DFT results

TaCuAl10 [P-1], neutral Al vacancy (next to 9 Al and 3 Cu), 36-atom cell by DFT (PBE) -> DOS near E_F (about ±0.4 eV) 0.390 states/eV per atom
TiCrC2 [R-3m], Ta substituting for Ti, 1 in 7 by DFT (LDA) -> DOS near E_F (about ±0.4 eV) 0.536 states/eV per atom